Simulation summary

When Sr2RuTaO6 [P4/mmm] (+1.5% uniaxial strain along [110]) is calculated with DFT-PBEsol, the magnetization M is 0.10 μ_B/atom. We ran LAK on MnPdCoNi5 [Pmm2] (remark: doubtful: it includes the strain energy of another functional's geometry) and found that its ΔE_f is 0.01 eV per atom. When Zr2PtNiSn2 [R3m] (-1.5% uniaxial strain along [1-100]) is calculated with GW (G₀W₀@PBE), the calculated direct gap E_g,dir is 1.270 eV. In experiments on Si (Fd-3m), the bulk modulus is 99 GPa (diamond). We ran CHGNet 0.3.0 (machine-learned potential) on diamond cubic Si [Fd3̄m] and found that its bulk modulus K is 70 GPa. When tetragonal KBiSn₂O₆ [P4/mmm] is calculated with MACE-MPA-0 (machine-learned potential) (remark: without LO-TO splitting), the maximum zone-center phonon frequency (no LO-TO splitting) is 719 cm⁻¹. We ran Stillinger-Weber (force field) on trigonal Zn₃SeTe₂ [P3m1] and found that its Hill shear modulus is 28.27 GPa, its Hill-averaged Young's modulus is 74.68 GPa, its elastic stiffness c11 is 114.5 GPa, its elastic stiffness c12 is 54.16 GPa, its elastic stiffness c13 is 45.30 GPa and its elastic stiffness c33 is 107.4 GPa. When tetragonal MoSiC₂ [P4̄m2] is calculated with DFT-PBEsol, the cell parameter a is 3.116 angstrom, the cell length c is 4.774 angstrom, the ρ is 5.302 g/cm3, the mean distance to the closest neighbouring atom is 1.934 angstrom, the minimum distance from Mo to its nearest neighbors is 2.026 angstrom and the longest Mo bond length in the first coordination shell is 2.026 angstrom. In experiments on unstrained Mg (hcp, P63/mmc), the highest zone-centre phonon is 7.23 THz (290 K, Γ3+ mode, from force-constant fit to measured phonon data). We ran PBE+D3(BJ) on hcp Mg [P6₃/mmc] (-1.5% (101̄0) biaxial strain) (remark: without LO-TO splitting) and found that its maximum zone-center phonon frequency (no LO-TO splitting) is 295 cm⁻¹.